First-principles data

Calculations on a pair of neutral As and Re atoms in vacuum (lowest electronic state found, spin-unrestricted) with scalar-relativistic r2SCAN yield an expectation value of S² (0.8 Å apart) of 0.00, an expectation value of S² (0.9 Å apart) of 0.00, an expectation value of S² (1 Å apart) of 0.00, an expectation value of S² (1.1 Å apart) of 0.00, an expectation value of S² (1.2 Å apart) of 0.02 and an expectation value of S² (1.3 Å apart) of 2.01.
With scalar-relativistic r2SCAN, we obtain for an isolated pair of neutral Ar and Zr atoms (lowest electronic state found, spin-unrestricted) an expectation value of S² (1.2 Å apart) of 1.00, an expectation value of S² (1.3 Å apart) of 1.01, an expectation value of S² (1.4 Å apart) of 1.01, an expectation value of S² (1.5 Å apart) of 1.01, an expectation value of S² (1.6 Å apart) of 2.36 and an expectation value of S² (1.8 Å apart) of 2.41.
Calculations on a pair of neutral Zr and Ru atoms in vacuum (lowest electronic state found, spin-unrestricted) with scalar-relativistic r2SCAN yield an expectation value of S² (0.3 Å apart) of 2.01, an expectation value of S² (0.35 Å apart) of 0.00, an expectation value of S² (0.4 Å apart) of 2.59, an expectation value of S² (0.45 Å apart) of 2.00, an expectation value of S² (0.5 Å apart) of 2.01 and an expectation value of S² (0.6 Å apart) of 2.01.
Calculations on a pair of neutral Sc and Y atoms in vacuum (lowest electronic state found, spin-unrestricted) with scalar-relativistic r2SCAN yield an expectation value of S² (1.2 Å apart) of 6.01, an expectation value of S² (1.3 Å apart) of 6.01, an expectation value of S² (1.4 Å apart) of 6.01, an expectation value of S² (1.5 Å apart) of 6.01, an expectation value of S² (1.6 Å apart) of 6.02 and an expectation value of S² (1.8 Å apart) of 0.00.
With scalar-relativistic r2SCAN, we obtain for a pair of neutral He and Cd atoms in vacuum (lowest electronic state found, spin-unrestricted) an expectation value of S² (2.2 Å apart) of 0.00, an expectation value of S² (2.4 Å apart) of 0.00, an expectation value of S² (2.6 Å apart) of 0.00, an expectation value of S² (2.8 Å apart) of 0.00, an expectation value of S² (3 Å apart) of 0.00 and an expectation value of S² (3.25 Å apart) of 0.00.
With scalar-relativistic r2SCAN, we obtain for a pair of neutral Al and Zn atoms in vacuum (lowest electronic state found, spin-unrestricted) an expectation value of S² (1.8 Å apart) of 0.76, an expectation value of S² (2 Å apart) of 0.76, an expectation value of S² (2.2 Å apart) of 0.76 and an expectation value of S² (2.4 Å apart) of 0.76.
Calculations on a pair of neutral P and Ir atoms in vacuum (lowest electronic state found, spin-unrestricted) with scalar-relativistic r2SCAN yield an expectation value of S² (1.2 Å apart) of 0.00, an expectation value of S² (1.3 Å apart) of 0.00, an expectation value of S² (1.4 Å apart) of 0.00, an expectation value of S² (1.5 Å apart) of 0.00, an expectation value of S² (1.6 Å apart) of 0.00 and an expectation value of S² (1.8 Å apart) of 0.00.
Calculations on a pair of neutral Mn and Co atoms in vacuum (lowest electronic state found, spin-unrestricted) with scalar-relativistic r2SCAN yield an expectation value of S² (2 Å apart) of 12.18.
Calculations on a pair of neutral He and Li atoms in vacuum (lowest electronic state found, spin-unrestricted) with scalar-relativistic r2SCAN yield an expectation value of S² (0.05 Å apart) of 0.76, an expectation value of S² (0.07 Å apart) of 0.76, an expectation value of S² (0.1 Å apart) of 0.76, an expectation value of S² (0.125 Å apart) of 0.76, an expectation value of S² (0.15 Å apart) of 0.76 and an expectation value of S² (0.2 Å apart) of 0.76.
With scalar-relativistic r2SCAN, we obtain for an isolated pair of neutral H and O atoms (lowest electronic state found, spin-unrestricted) an expectation value of S² (0.6 Å apart) of 0.75, an expectation value of S² (0.7 Å apart) of 0.75 and an expectation value of S² (0.8 Å apart) of 0.75.
Calculations on an isolated pair of neutral H and Si atoms (lowest electronic state found, spin-unrestricted) with scalar-relativistic r2SCAN yield an expectation value of S² (0.6 Å apart) of 0.76, an expectation value of S² (0.7 Å apart) of 0.76, an expectation value of S² (0.8 Å apart) of 0.76, an expectation value of S² (0.9 Å apart) of 0.76, an expectation value of S² (1 Å apart) of 0.76 and an expectation value of S² (1.1 Å apart) of 0.76.
Calculations on a pair of neutral Ag and Hf atoms in vacuum (lowest electronic state found, spin-unrestricted) with scalar-relativistic r2SCAN yield an expectation value of S² (1.5 Å apart) of 3.76, an expectation value of S² (1.6 Å apart) of 3.77, an expectation value of S² (1.8 Å apart) of 3.77, an expectation value of S² (2 Å apart) of 3.77, an expectation value of S² (2.2 Å apart) of 3.77 and an expectation value of S² (2.4 Å apart) of 1.52.
With scalar-relativistic r2SCAN, we obtain for a pair of neutral Si and Os atoms in vacuum (lowest electronic state found, spin-unrestricted) an expectation value of S² (0.6 Å apart) of 2.01, an expectation value of S² (0.7 Å apart) of 2.01, an expectation value of S² (0.8 Å apart) of 2.01, an expectation value of S² (0.9 Å apart) of 0.00, an expectation value of S² (1 Å apart) of 0.00 and an expectation value of S² (1.1 Å apart) of 0.00.
With scalar-relativistic r2SCAN, we obtain for an isolated pair of neutral V and Kr atoms (lowest electronic state found, spin-unrestricted) an expectation value of S² (0.25 Å apart) of 0.75, an expectation value of S² (0.3 Å apart) of 3.75, an expectation value of S² (0.35 Å apart) of 0.81, an expectation value of S² (0.4 Å apart) of 0.76, an expectation value of S² (0.45 Å apart) of 0.77 and an expectation value of S² (0.5 Å apart) of 0.77.
Calculations on a pair of neutral Br and Ru atoms in vacuum (lowest electronic state found, spin-unrestricted) with scalar-relativistic r2SCAN yield an expectation value of S² (2.2 Å apart) of 3.76.
Calculations on a pair of neutral Ga and Te atoms in vacuum (lowest electronic state found, spin-unrestricted) with scalar-relativistic r2SCAN yield an expectation value of S² (1.4 Å apart) of 0.75, an expectation value of S² (1.5 Å apart) of 0.75, an expectation value of S² (1.6 Å apart) of 0.75, an expectation value of S² (1.8 Å apart) of 0.76, an expectation value of S² (2 Å apart) of 0.76 and an expectation value of S² (2.2 Å apart) of 0.76.
Calculations on a pair of neutral Li and Cs atoms in vacuum (lowest electronic state found, spin-unrestricted) with scalar-relativistic r2SCAN yield an expectation value of S² (2.4 Å apart) of 0.10, an expectation value of S² (2.6 Å apart) of 0.00, an expectation value of S² (2.8 Å apart) of 0.00 and an expectation value of S² (3 Å apart) of 0.00.
Calculations on a pair of neutral Si and Sc atoms in vacuum (lowest electronic state found, spin-unrestricted) with scalar-relativistic r2SCAN yield an expectation value of S² (0.45 Å apart) of 0.75, an expectation value of S² (0.5 Å apart) of 0.76, an expectation value of S² (0.6 Å apart) of 0.76, an expectation value of S² (0.7 Å apart) of 0.76, an expectation value of S² (0.8 Å apart) of 8.80 and an expectation value of S² (0.9 Å apart) of 8.81.
With scalar-relativistic r2SCAN, we obtain for a pair of neutral Ti and Fe atoms in vacuum (lowest electronic state found, spin-unrestricted) an expectation value of S² (0.2 Å apart) of 6.02, an expectation value of S² (0.25 Å apart) of 0.00, an expectation value of S² (0.3 Å apart) of 0.00, an expectation value of S² (0.35 Å apart) of 0.00, an expectation value of S² (0.4 Å apart) of 2.01 and an expectation value of S² (0.45 Å apart) of 2.04.
With scalar-relativistic r2SCAN, we obtain for a pair of neutral Al and Ge atoms in vacuum (lowest electronic state found, spin-unrestricted) an expectation value of S² (1.1 Å apart) of 0.76, an expectation value of S² (1.2 Å apart) of 0.76, an expectation value of S² (1.3 Å apart) of 0.77, an expectation value of S² (1.4 Å apart) of 0.77, an expectation value of S² (1.5 Å apart) of 0.77 and an expectation value of S² (1.6 Å apart) of 0.78.
With scalar-relativistic r2SCAN, we obtain for a pair of neutral F and Fe atoms in vacuum (lowest electronic state found, spin-unrestricted) an expectation value of S² (0.125 Å apart) of 0.79, an expectation value of S² (0.15 Å apart) of 3.75, an expectation value of S² (0.2 Å apart) of 3.75, an expectation value of S² (0.25 Å apart) of 0.77, an expectation value of S² (0.3 Å apart) of 0.78 and an expectation value of S² (0.35 Å apart) of 0.79.
Calculations on a pair of neutral N and Kr atoms in vacuum (lowest electronic state found, spin-unrestricted) with scalar-relativistic r2SCAN yield an expectation value of S² (0.125 Å apart) of 0.75, an expectation value of S² (0.15 Å apart) of 0.75, an expectation value of S² (0.2 Å apart) of 0.75, an expectation value of S² (0.25 Å apart) of 0.75, an expectation value of S² (0.3 Å apart) of 1.03 and an expectation value of S² (0.35 Å apart) of 1.19.
Calculations on a pair of neutral Fe and Br atoms in vacuum (lowest electronic state found, spin-unrestricted) with scalar-relativistic r2SCAN yield an expectation value of S² (0.25 Å apart) of 0.75, an expectation value of S² (0.3 Å apart) of 0.75, an expectation value of S² (0.35 Å apart) of 3.75, an expectation value of S² (0.4 Å apart) of 3.75, an expectation value of S² (0.45 Å apart) of 3.76 and an expectation value of S² (0.5 Å apart) of 3.76.
Calculations on a pair of neutral Ni and Zn atoms in vacuum (lowest electronic state found, spin-unrestricted) with scalar-relativistic r2SCAN yield an expectation value of S² (0.6 Å apart) of 0.00, an expectation value of S² (0.7 Å apart) of 2.01, an expectation value of S² (0.8 Å apart) of 2.09, an expectation value of S² (0.9 Å apart) of 2.06, an expectation value of S² (1 Å apart) of 2.01 and an expectation value of S² (1.1 Å apart) of 0.60.
With scalar-relativistic r2SCAN, we obtain for a pair of neutral Cl and Br atoms in vacuum (lowest electronic state found, spin-unrestricted) an expectation value of S² (1.8 Å apart) of 0.00 and an expectation value of S² (2 Å apart) of 0.00.
With scalar-relativistic r2SCAN, we obtain for a pair of neutral Ga and Ag atoms in vacuum (lowest electronic state found, spin-unrestricted) an expectation value of S² (1.3 Å apart) of 2.01, an expectation value of S² (1.4 Å apart) of 0.00, an expectation value of S² (1.5 Å apart) of 0.00, an expectation value of S² (1.6 Å apart) of 0.00, an expectation value of S² (1.8 Å apart) of 0.00 and an expectation value of S² (2 Å apart) of 0.00.
Calculations on an isolated pair of neutral Ga and Bi atoms (lowest electronic state found, spin-unrestricted) with scalar-relativistic r2SCAN yield an expectation value of S² (1.4 Å apart) of 0.00, an expectation value of S² (1.5 Å apart) of 0.00, an expectation value of S² (1.6 Å apart) of 0.00, an expectation value of S² (1.8 Å apart) of 0.00, an expectation value of S² (2 Å apart) of 0.00 and an expectation value of S² (2.2 Å apart) of 2.01.
Calculations on a pair of neutral Mg and Te atoms in vacuum (lowest electronic state found, spin-unrestricted) with scalar-relativistic r2SCAN (remark: the basis may hold a barely bound electron too tightly) yield an expectation value of S² (0.4 Å apart) of 2.01.
With scalar-relativistic r2SCAN, we obtain for a pair of neutral Fe and Hg atoms in vacuum (lowest electronic state found, spin-unrestricted) an expectation value of S² (2.4 Å apart) of 6.05 and an expectation value of S² (2.6 Å apart) of 6.02.
Calculations on an isolated pair of neutral Tc and Ru atoms (lowest electronic state found, spin-unrestricted) with scalar-relativistic r2SCAN yield an expectation value of S² (0.3 Å apart) of 0.76, an expectation value of S² (0.35 Å apart) of 3.76, an expectation value of S² (0.4 Å apart) of 0.75, an expectation value of S² (0.45 Å apart) of 1.73, an expectation value of S² (0.5 Å apart) of 3.78 and an expectation value of S² (0.6 Å apart) of 8.75.
Calculations on a pair of neutral Ne and P atoms in vacuum (lowest electronic state found, spin-unrestricted) with scalar-relativistic r2SCAN yield an expectation value of S² (0.1 Å apart) of 0.75, an expectation value of S² (0.125 Å apart) of 0.75, an expectation value of S² (0.15 Å apart) of 0.75, an expectation value of S² (0.2 Å apart) of 0.75, an expectation value of S² (0.25 Å apart) of 0.75 and an expectation value of S² (0.3 Å apart) of 0.75.
Calculations on an isolated pair of neutral Au atoms (lowest electronic state found, spin-unrestricted) with scalar-relativistic r2SCAN yield an expectation value of S² (1 Å apart) of 0.00, an expectation value of S² (1.1 Å apart) of 6.01, an expectation value of S² (1.2 Å apart) of 6.01, an expectation value of S² (1.3 Å apart) of 0.38, an expectation value of S² (1.4 Å apart) of 0.00 and an expectation value of S² (1.5 Å apart) of 0.00.